| compound | symmetry | theory | enthalpy of mixing ΔH_mix from the P3m1 end members Sn₂GeSe₃ and Sn₂GeS₃ [meV per atom] |
|---|---|---|---|
| GeSSe₂Sn₂ | No. 8 | HSE03 | 1.362 |